When the aqueous cleavage of the Si-O bond of Si(OH)3-OSO2OH (a cluster model of SiO2 in sulfuric acid) by water (helped by NH3) (3 extra explicit H2O, [etchant] = 1 M, associative pathway) is calculated with LC-ωPBE-D3(BJ)/SMD//B3LYP-D4 (remark: this method missed its lab check), the Gibbs energy of the reactant complex relative to the separated reactants (25 °C) is -96.4 kJ/mol, the Gibbs energy of the first transition state relative to the separated reactants (Si-O forms, 25 °C) is -64.4 kJ/mol, the Gibbs energy of the intermediate relative to the separated reactants (adduct, 25 °C) is -82.6 kJ/mol, the Gibbs energy of the second transition state relative to the separated reactants (Si-O breaks, 25 °C) is -63.8 kJ/mol and the Gibbs energy of the product complex relative to the separated reactants (25 °C) is -101.1 kJ/mol.

When the H_i–V_O center in quartz-type GeO2 (charge +1, C1 symmetry, local vibrational mode: the 4th highest of 4, mostly of atoms other than the defect's H, in a phonon gap) is calculated with r2SCAN (remark: its lab check passed, but had no case like this), the isotope shift of the harmonic wavenumber (D in place of the defect's H) is -8.4 cm-1, the harmonic H/D wavenumber ratio (D in place of the defect's H) is 1.021 and the isotope shift of the harmonic wavenumber (¹⁸O in place of ¹⁶O at an O 1.00 Å from the defect's H) is -14.5 cm-1.

We ran LDA on r²SCAN+rVV10 geometries on a zero-bias MIM junction of FE ZrO2(001) (Pca2_1) with W(110) on both sides (8 cation planes thick, bcc W strained to fit the film, abrupt single-domain model, polarization counted from cubic fluorite, with 1/2 H added for each outermost cation at its top interface, at the bottom electrode) (remark: the same calculation in r2SCAN+rVV10 missed its lab check; includes any change in the interface's bonding) and found that its change in the electron barrier on polarization switching (pointing away from the electrode minus toward it) is -0.31 eV.

We ran r2SCAN on Ru substituting for Si at the coincidence interface of tetragonal MoSi2(110) with Si-terminated 3C-SiC(111) (one solute atom per 0.71 nm², matched at 4:9 surface cells, rotated by 0.1°, SiC strained by -2% and -2.3%) (remark: not checked against measurements; an idealized interface, with no sites tried inside the SiC; may not be fully relaxed; includes a transfer of charge that parted faces wouldn't have) and found that its free-surface segregation energy from a substitutional site in bulk MoSi2 (negative if bound) (solute on the SiC fracture surface) is -2.34 eV.

We ran rev-vdW-DF2 on the band of the Hf-Cl stretch of Cl bonded to Hf (the higher in wavenumber of 2 such; one mode per cell) at the reacting site after the step Ta-O-H* + HfCl4 → Ta-O-HfCl3* + HCl (earlier: TaCl5 binds at O-H and loses Cl as HCl, then H2O replaces the grafted group's Cl with OH, releasing HCl (four times)) on hydroxylated α-cristobalite SiO2(101) (single silanols, 4.9 OH/nm²) (1.6 nm² supercell) (remark: not checked against measurements; the product may have lower forms; less sure, as it couples to atoms that were held) and found that its infrared intensity (per cell, field normal to the surface) is 6.4 km/mol.

We ran r²SCAN + T-matrix and Boltzmann transport on H_O in monoclinic ZrO2 (O site with CN = 3, q = -1, defect conc. 1E20/cm3, excl. free-carrier scattering, direction-averaged) (remark: this method missed its lab check on dopants that give free carriers; the defect's scattering is probably a little low; the change in the bonds probably reaches beyond the atoms calculated; the host's anharmonic force constants fit less well than usual; sensitive to a small gap between the defect's levels) and found that its reduction of the lattice thermal conductivity at 300 K is 15 % and its added thermal resistivity at 300 K is 16 m K/kW.

When the gas-phase dissociation BMe2(SiMe3) → BMe(SiMe3) + CH3 is calculated with CCSD(T)//ωB97X-D3(BJ) (remark: not checked against measurements), the bond dissociation energy at 0 K is 4.21 eV.

When an O atom (bonded to 1 In, 1 Ga and 1 Zn; 2.85 Å from the defect) at interstitial H (charge -1; as H on metal; nearest metals In at 1.8 Å, In at 2.3 Å, Ga at 2.4 Å, Ga at 2.7 Å and Ga at 3.1 Å) in amorphous In-Ga-Zn oxide (In:Ga:Zn = 1:3:2) is calculated with LAK on r²SCAN geometries (remark: such values missed their lab check; a learned potential made the glass; usually not the lowest form at this charge; includes a lasting rearrangement of the glass), the quadrupole coupling C_Q of ¹⁷O is 3.75 MHz.

When Zr on Al's site next to Zr on Al's site in wurtzite AlN (P63mc) (charge -1, spin 1/2, about Cs symmetry, nucleus: Al with 4 N at 1.88 to 1.90 Å, 5.4 Å from the atom with the most spin, mean of 2 alike) is calculated with HSE06 (remark: the isotropic part lacks core polarization), the isotropic ²⁷Al hyperfine coupling a is 6.31 MHz and the axial ²⁷Al hyperfine coupling b (A∥ = a + 2b) is 0.43 MHz.

We ran r2SCAN on an O atom (bonded to 3 In; to 3 In and 1 Zn without the defect; 2.33 Å from the defect) at an O vacancy (charge +2; the missing O was bonded to 4 In; nearest metals In at 2.0 Å, In at 2.3 Å, In at 2.3 Å, In at 2.4 Å and Ga at 3.8 Å) in amorphous In-Ga-Zn oxide (In:Ga:Zn = 2:3:1) (remark: such values missed their lab check; a learned potential made the glass; includes a lasting rearrangement of the glass) and found that its quadrupole coupling C_Q of ¹⁷O is 4.98 MHz and its field-gradient asymmetry η is 0.32.

When the V_O–Ti_Mg center in rock-salt MgO (charge 0, spin 1, about C4v symmetry, nucleus: Mg with 5 O at 2.09 to 2.12 Å, 2.9 Å from the atom with the most spin, mean of 4 alike) is calculated with DD-PBE0 on HSE06 geometries, the quadrupole coupling eQVzz/h of ²⁵Mg is -0.99 MHz and the net spin on the atom (in its Voronoi cell) is 0.035 electrons.

When interfacial diffusion of Cl at the Mo(110)/TaN(0001) coincidence interface with N-terminated WC-type TaN (15:14 surface unit cells, twist angle 0.4°, in-plane strain in TaN of 1.4% and -0.7%) is calculated with r2SCAN (remark: this method missed its lab check; an idealized interface), the segregation energy from its most stable site in bulk Mo (negative if bound) is -1.52 eV.

When Mn migration by the interstitial mechanism in W (Pm-3n) is calculated with optB86b-vdW on r²SCAN geometries (remark: not checked against measurements), the solution energy at the highest saddle (against bulk Mn) is 5.48 eV.

We ran binary-encounter-Bethe (BEB) theory on G0W0 levels//ωB97X-D3(BJ) on gaseous GeMe3(O2CH) (name: (formato)trimethylgermane) (remark: not checked against measurements) and found that its electron energy at the peak of the ionization cross section is 77 eV.

We ran LAK ΔSCF on r²SCAN geometries on an O atom (of a hydroxyl; neighbours Zn at 2.00 Å (which has 4 O), Zn at 2.04 Å (4 O), In at 2.46 Å (6 O); H at 0.995 Å; 1.0 Å from the defect) at interstitial H (charge +1; as a hydroxyl; nearest metals Zn at 2.5 Å, Zn at 2.5 Å, Zn at 2.6 Å, In at 2.7 Å and In at 3.2 Å) in amorphous multicomponent oxide with In, Ga and Zn cations in a mole ratio of 2:1:3 (remark: a learned potential made the glass; includes a lasting rearrangement of the glass; without the cell's charged background, about 0.2 eV higher per unit of positive charge) and found that its core-level O 1s binding-energy shift (relative to its element's mean in the defect-free film) is 1.79 eV.

We ran r2SCAN on a Ga atom (bonded to 4 O; 3.43 Å from the defect) at interstitial H (charge -1; as a hydroxyl; nearest metals Zn at 2.4 Å, Zn at 2.4 Å, Ga at 2.5 Å, Zn at 2.9 Å and Zn at 3.1 Å) in amorphous Ga-Zn-O with Ga:Zn = 1:2 (remark: such values missed their lab check; a learned potential made the glass; metals trap two of the electrons, and in HSE06 such forms are almost never as stable as charge +1; includes a lasting rearrangement of the glass) and found that its quadrupole coupling C_Q of ⁷¹Ga is -11.0 MHz and its field-gradient asymmetry η is 0.54.

We ran PBEsol on HSE06 geometries on Au_Si in 4H-SiC (4H polytype, charge -2, spin 1/2, on the hexagonal site of Si, about Cs symmetry, nucleus: Si with 4 C at 1.80 to 1.90 Å, 3.12 Å from the atom with the most spin, mean of 2 alike) (remark: the isotropic part lacks core polarization) and found that its isotropic ²⁹Si hyperfine coupling a is -10.1 MHz and its axial ²⁹Si hyperfine coupling b (A∥ = a + 2b) is -0.77 MHz.

When an isolated Ta adatom on Cu(110) under 3% biaxial compressive strain is calculated with PBEsol (remark: the same calculation in r2SCAN+rVV10 missed its lab check on metal adatoms; the adatom is metastable, as it's lower once it enters or rearranges the surface; the adatom is partly embedded, or the surface buckles under it), the adsorption energy from the free atom (negative if bound) is -6.354 eV.

When a Zr atom (bonded to 6 O at 2.00 to 2.40 Å and 1 Al at 3.20 Å; 2.0 Å from the defect's centre; 0.4 Å into the amorphous ZrO2 from the interface) at an O vacancy (charge +1; spin moment 1 μB; 0.5 Å into the amorphous Al2O3 from the interface) in a stack of bilayer of a-ZrO2 on top of a-Al2O3 is calculated with HSE06 ΔSCF (remark: atoms' shifts narrowly missed their lab check; one small model of the interface; the mean of any spin-split line), the core-level Zr 3d binding-energy shift (relative to the mean line inside the amorphous ZrO2 without the defect) is 0.02 eV.

When Co migration by the interstitial mechanism in rutile SnO2 (P42/mnm) (path: the lowest for long-range travel along one line, charge +3) is calculated with r2SCAN (remark: a change of spin could lower the barrier; the supercell may bias an open shell's anisotropy; not checked against measurements), the migration barrier at a hydrostatic volume change of -1.5% is 1.091 eV, the migration barrier at a hydrostatic volume change of +1.5% is 0.938 eV, the migration barrier at -2% biaxial strain in the (001) plane is 1.157 eV, the migration barrier at +2% biaxial strain in the (001) plane is 0.865 eV, the migration barrier at -1% strain under uniaxial stress along [100] in the most favourable orientation is 1.105 eV and the migration barrier at +1% strain under uniaxial stress along [100] in the most favourable orientation is 1.076 eV.

We ran HSE06 on interstitial O near the interface of amorphous SiO2 on amorphous InGaZnO4 (5.7 Å into the amorphous InGaZnO4 from interface 1, bonded to 1 In + 1 O + 1 Zn at charge +2, bonded to 2 Ga + 1 In + 1 Zn at charge -2, Fermi level at the VBM of amorphous InGaZnO4, against O2 molecules) (remark: one site in one model; its depth differs with its charge; not checked against measurements) and found that its formation energy (charge +1) is 0.17 eV.

We ran PBE0-D3(BJ)//ωB97X-D3(BJ) on the gas-phase dissociative ionization e⁻ + W(CO)5(NMe3) → W(CO)4(NMe3)⁺ (rearranged) + CO + 2 e⁻ (remark: not checked against measurements) and found that its thermochemical threshold energy at 0 K is 8.94 eV.

We ran HISS on an N vacancy decorated with 2 F atoms in the interfacial region of Al2O3 on Al0.25Ga0.75N(0001) (Ga-face Al0.25Ga0.75N(0001)/Al2O3, interface no. 1, 1.5 Å on the Al0.25Ga0.75N side) (remark: one site in one model; includes a wider rearrangement of the stack; the same calculation in HSE06 missed its lab check) and found that its transition level above valence band of Al0.25Ga0.75N (+1/-1) is 3.55 eV.

We ran HSE06-D3(BJ)//r²SCAN+rVV10 on the etch step (*N)2(*NH)SiF + H2O(g) → (*N)(*NH)SiF(OH) + *NH (H2O breaking the Si-N back bond (to *N)) on amorphous Si3N4 with 4.3 F and 4.3 NH per nm² (at the Si that starts bonded to F at 1.59, N at 1.69, N at 1.80 and N at 1.84 Å, whose 1.84 Å bond breaks, 1.16 nm² cell) (remark: its edge-sharing tetrahedra may be unusually reactive; one patch of a glass that a learned potential made; one site of one small amorphous model; the surface is metastable, as it has a lower form) and found that its computed gap of the thin slab with its surface states (with the products adsorbed) is 5.09 eV.

We ran PBEsol on rescaled r²SCAN geometries on a free-standing 1.86 nm thick (110) film of CoSi (P213) (36 atomic layers, both faces Si-terminated and cut 0.58 Å above the next Co/Si layer) (remark: functionals differ widely on its moments) and found that its largest atomic magnetic moment is 0.24 μB, its lowest atomic magnetic moment (negative if opposed to the largest) is 0.00 μB and its net sum of the atomic magnetic moments (per 48-atom cell) is 1.18 μB.

When the reaction Rh(CH2CHCHCH2)* → Rh* + CH2CHCHCH2* on Rh(100) is calculated with optB88-vdW//rev-vdW-DF2 (remark: this method puts whole depositions too far uphill), the reaction energy (each species adsorbed separately) is -0.15 eV.

We ran r²SCAN with HSE06 band edges on P_O in orthorhombic MgZnO2 (#26) (ordered alloy, substitution at a 2a site surrounded by 2 magnesium and 2 zinc atoms on average 1.98 Å away, grown to best favour this substitution, with phosphorus and oxygen chemical potentials of -1.41 and -3.28 eV referenced to the pure elements) (remark: the host itself is unstable; the chemical potentials are unsure; not checked against measurements) and found that its formation energy with Fermi level at valence band top (charge +2) is 0.76 eV, its formation energy with Fermi level at valence band top (charge +1) is 2.45 eV, its formation energy with Fermi level at valence band top (charge 0) is 4.36 eV, its formation energy with Fermi level at valence band top (charge -1) is 7.18 eV and its formation energy with Fermi level in mid gap is 4.36 eV.

We ran HSE06 on a Si vacancy near the interface of Al2O3 on 4H-SiC(0001) (0.8 Å into the 4H-SiC from interface 1, the Si face, (0001), of 4H-SiC against Al2O3, at a site bonded to 3 C + 1 O) (remark: one site in one model; the defect moves or rebonds away from this site; includes a wider rearrangement of the stack; a broken-symmetry spin state; this method missed its lab check) and found that its effective correlation energy U (charge 0) is -0.74 eV and its effective correlation energy U (charge -1) is 0.23 eV.

We ran HISS on oxygen vacancy in amorphous mixed Ga–Sn oxide, metal ratio Ga:Sn = 1:1 (mean across sites, EF at CBM, reservoir ½O2) (remark: a learned potential made the glass; not checked against measurements) and found that its formation energy (charge +2) is 4.05 eV.

We ran r²SCAN+rVV10 on the reaction Zn-O + H2S → Zn-SH + H-O of one molecule with one Zn-O bond in amorphous phase of InGaZnO4 (at one 1.97 Å bond picked for a low transition state and for a low product, with the attacked Zn bonded to 4 O, and the leaving O to 2 Zn and 2 In at angles of 84°, 113° and 166° to the bond) (remark: barely checked against measurements; a learned potential made the glass; other bonds change too; probably about 0.2 eV too low, to judge by coupled cluster on molecules; the search is unsure in glasses with a metal; includes the molecule's move from another atom, where it may react more easily; the attacked bond doesn't fully break) and found that its activation barrier (from the molecule's lowest state beside the bond) is 0.19 eV.

We ran PBEsol on the polar Pca2₁ phase of ZrO2 with 6.25 cat.% Sn (single-domain (001) epitaxial film at +2% in-plane biaxial strain, single Zr30Sn2O64 SQS, 1 ∥ long axis, 3 ∥ polarization defined relative to the fluorite phase) (remark: not checked against measurements) and found that its piezoelectric constant d33,f of a clamped film (along its normal) is -7.21 pm/V.

When an ordered monolayer of the amine C10H6F17N (R-NH2 → RNH2*, R = 1H,1H,2H,2H-perfluorodecyl) on uncoated TiN(100) substrate (3.2 molecules per square nanometre, with 2 in the computational cell) is calculated with optB88-vdW on rev-vdW-DF2 geometries (remark: this kind of calculation missed its lab check; such changes were mostly too negative; noisy by about 0.05 eV), the change in work function on coating is -0.38 eV.